First-principles data

Calculations on Zn3Al (Pmmm) with r2SCAN meta-GGA yield a DOS(EF) of 0.27 per eV per atom. Calculations on Mg3Cu4 intermetallic (I4/mmm, #139) with r2SCAN meta-GGA yield a DOS(EF) of 0.31 per eV per atom. With r2SCAN meta-GGA, we obtain for CdIn5Ga4 (P4/mmm) a DOS(EF) of 0.36 per eV per atom. Calculations on Ga2AlSn (R-3m) with r2SCAN meta-GGA yield a DOS(EF) of 0.40 per eV per atom. Calculations on Ta3Cu3N (Fd-3m) with r2SCAN meta-GGA yield a DOS(EF) of 0.55 per eV per atom. With r2SCAN meta-GGA, we obtain for Sc2Au3Zn5 (Cmc21) a DOS(EF) of 0.38 per eV per atom. With r2SCAN meta-GGA, we obtain for Y8IrPd2 intermetallic (C2/m, #12) a DOS(EF) of 0.88 per eV per atom. Calculations on La3Ga2Al9 intermetallic (Immm, #71) with r2SCAN meta-GGA yield a DOS(EF) of 0.27 per eV per atom. Calculations on the lanthanum zirconium telluride LaZrTe3 (C2/m, #12) with r2SCAN+rVV10 yield a DOS(EF) of 0.26 per eV per atom. Calculations on Ca6Cu2Zn (Immm) with r2SCAN meta-GGA yield a DOS(EF) of 0.87 per eV per atom. With r2SCAN meta-GGA, we obtain for Ca2Cu (C2/m) a DOS(EF) of 0.73 per eV per atom. With r2SCAN meta-GGA, we obtain for In2Ga4Sn intermetallic (Cmmm, #65) a DOS(EF) of 0.41 per eV per atom. Calculations on CaLa2Bi2 intermetallic (P4/mbm, #127) with r2SCAN+rVV10 yield a DOS(EF) of 0.29 per eV per atom. Calculations on Y6AsSe5 (C2/m, #12) with r2SCAN meta-GGA yield a DOS(EF) of 0.42 per eV per atom. Calculations on Ni7Pd5 intermetallic (C2/m, #12) with r2SCAN meta-GGA yield a DOS(EF) of 0.92 per eV per atom. Calculations on the rubidium thallium manganese bromide Rb3TlMn2Br9 (P-3m1, #164) with r2SCAN+U+rVV10 yield a DOS(EF) of 0.15 per eV per atom.